Calculated properties

We ran PET-OMat-S (machine-learned potential) on Al$_3$TeSe$_3$ (space group Pm, #6) (remark: doubtful: it includes the strain energy of another functional's geometry) and found that its mixing energy relative to Al$_3$Se$_4$ and Al$_3$Te$_4$ in the R$\bar{3}$m structure is 17.22 meV/atom.